{"formula": "rock salt ScS", "case": "Hf_Sc defect, 1 in 16", "xc": "HSE06 hybrid DFT", "ΔE_sub [eV]": 1.55}
{"formula": "tetragonal MgTa₂Pd₉", "sg": "P4/mmm", "case": "Mo_Ta defect, 1 in 8", "xc": "BEEF-vdW", "remark": "doubtful: it includes the strain energy of another functional's geometry", "ΔE_sub [eV]": 1.76}
{"formula": "monoclinic ScZr₄In", "sg": "C2/m", "case": "Hf_Sc defect, 1 in 6", "xc": "DFT (PBEsol)", "ΔE_sub [eV]": 0.27}
{"formula": "Ag7Al3", "sg": "P-1", "case": "Zn substituting for Al (next to 12 Ag), 1 in 9", "xc": "HSE06 hybrid DFT", "remark": "doubtful", "ΔE_sub [eV]": 0.04}
{"formula": "CoPO4", "sg": "Pnma", "case": "Ir substituting for Co, 1 in 8", "xc": "HSE06 hybrid DFT", "remark": "not the ground state; doubtful: it includes the strain energy of another functional's geometry", "ΔE_sub [eV]": 2.62}
{"formula": "hexagonal CaMgAl", "sg": "P6̄2m", "case": "Ge_Al defect (next to 6 Ca and 3 Mg), 1 in 9", "xc": "r2SCAN meta-GGA", "ΔE_sub [eV]": -1.43}
{"formula": "hexagonal TiPtGa", "sg": "P6₃/mmc", "case": "Zr_Ti defect, 1 in 12", "xc": "PET-MAD-S 1.6 (machine-learned potential)", "ΔE_sub [eV]": -0.17}
{"formula": "SrAuAs", "sg": "P-6m2", "case": "Hg substituting for Au (site 2 of 2), 1 in 12", "xc": "r2SCAN meta-GGA", "ΔE_sub [eV]": 1.08}
{"formula": "orthorhombic Ba₄AgAuO₆", "sg": "Cmcm", "case": "S_O defect (site 3 of 3), 1 in 12", "xc": "r2SCAN meta-GGA", "ΔE_sub [eV]": 1.29}
{"formula": "monoclinic InAl₃As₃Sb", "sg": "Pm", "case": "Zn_Al defect (next to 4 As), 1 in 12", "xc": "r2SCAN meta-GGA", "ΔE_sub [eV]": 1.05}
{"formula": "spinel Ni₂GeO₄", "case": "Br_O defect, 1 in 16", "xc": "DFT (PBEsol)", "ΔE_sub [eV]": 3.95}
{"formula": "TiS2", "sg": "I41/amd", "case": "Al substituting for Ti, 1 in 8", "xc": "PET-OMat-S (machine-learned potential)", "ΔE_sub [eV]": 1.96}
{"formula": "D022 TaPd₃", "case": "In_Pd defect (site 1 of 2), 1 in 27", "xc": "MS-PBEl", "remark": "doubtful: it includes the strain energy of another functional's geometry", "ΔE_sub [eV]": 0.71}
{"formula": "orthorhombic MgCuSnS₄", "sg": "Imma", "case": "Sb_Mg defect, 1 in 4", "xc": "HSE06 hybrid DFT", "remark": "doubtful: it includes the strain energy of another functional's geometry", "ΔE_sub [eV]": -0.33}
{"formula": "orthorhombic Mg₂SnGeN₄", "sg": "Pmn2₁", "case": "Si_Sn defect, 1 in 4", "xc": "HSE06 hybrid DFT", "ΔE_sub [eV]": -2.83}
{"formula": "Ba2PtZn3Ga4", "sg": "P-4m2", "case": "Ag substituting for Pt, 1 in 4", "xc": "HSE06 hybrid DFT", "ΔE_sub [eV]": 1.38}
{"formula": "trigonal PdTe₂", "sg": "P3̄m1", "case": "In_Pd defect, 1 in 9", "xc": "r2SCAN meta-GGA", "ΔE_sub [eV]": 0.78}
{"formula": "CaTi2O4", "sg": "Cmcm", "case": "Mg substituting for Ti, 1 in 12", "xc": "r2SCAN+rVV10", "ΔE_sub [eV]": -0.31}
{"formula": "triclinic In₅Ga₃Te₂Se₆", "sg": "P1", "case": "Cl_Se defect (site 3 of 6), 1 in 12", "xc": "HSE06+D3(BJ)", "remark": "doubtful: it includes the strain energy of another functional's geometry", "ΔE_sub [eV]": 0.99}
{"formula": "rhombohedral ordered In₀.₆Al₀.₄Sb", "sg": "R3m", "case": "Ga_Al defect (site 2 of 2), 1 in 8", "xc": "SevenNet-l3i5 (machine-learned potential)", "ΔE_sub [eV]": 0.07}
{"formula": "Ti2V3C4", "sg": "C2/m", "case": "Cr substituting for V (5-fold site), 1 in 9", "xc": "HSE06 hybrid DFT", "ΔE_sub [eV]": 2.34}
{"formula": "orthorhombic ZrI₂Cl", "sg": "Amm2", "case": "Br_I defect (site 2 of 3), 1 in 16", "xc": "rVV10", "ΔE_sub [eV]": -0.42}
{"formula": "LaYPd5Ga2", "sg": "P4/mmm", "case": "Si substituting for Ga, 1 in 8", "xc": "HSE06 hybrid DFT", "ΔE_sub [eV]": -0.47}
{"formula": "triclinic CsPH", "sg": "P1", "case": "Rb_Cs defect (10-fold site), 1 in 12", "xc": "r2SCAN meta-GGA", "ΔE_sub [eV]": 0.13}
{"formula": "tetragonal Ga₂Te₅", "sg": "I4/m", "case": "Mg_Te defect (4-fold site), 1 in 40", "xc": "DFT-LDA", "remark": "doubtful: it includes the strain energy of another functional's geometry", "ΔE_sub [eV]": -1.20}
{"formula": "orthorhombic Y₂Pd₄GaSn₃", "sg": "C222", "case": "Pt_Pd defect (site 2 of 3), 1 in 12", "xc": "MS-B86bl", "remark": "doubtful: it includes the strain energy of another functional's geometry", "ΔE_sub [eV]": -0.04}
{"formula": "hexagonal Sc₅Sn₃", "sg": "P6₃/mcm", "case": "Bi_Sn defect, 1 in 12", "xc": "DFT-LDA", "remark": "doubtful: it includes the strain energy of another functional's geometry", "ΔE_sub [eV]": 0.06}
{"formula": "tetragonal ordered Cd₀.₂₅Hg₀.₇₅Se", "sg": "I4̄2m", "case": "I_Se defect, 1 in 16", "xc": "DFT-LDA", "remark": "doubtful: it includes the strain energy of another functional's geometry", "ΔE_sub [eV]": -0.07}
{"formula": "Hf₃ZrTiSe₁₀", "case": "Cl_Se defect (site 2 of 10) in a sheet, 1 in 20", "xc": "DFT (PBEsol)", "remark": "doubtful: it relaxed to a cell whose proportions differ from the given one's by over 8%", "ΔE_sub [eV]": -0.86}
{"formula": "cubic SrAg₅", "sg": "F4̄3m", "case": "Na_Sr defect, 1 in 4", "xc": "HSE06 hybrid DFT", "remark": "doubtful: it includes the strain energy of another functional's geometry", "ΔE_sub [eV]": 0.81}
{"formula": "Ba2AgO6I", "sg": "R-3", "case": "Br substituting for I, 1 in 4", "xc": "r2SCAN+D3(BJ)", "ΔE_sub [eV]": 4.21}
{"formula": "tetragonal La₄Si₂Sb", "sg": "I4̄2d", "case": "Cu_Si defect, 1 in 8", "xc": "HSE06 hybrid DFT", "ΔE_sub [eV]": 1.81}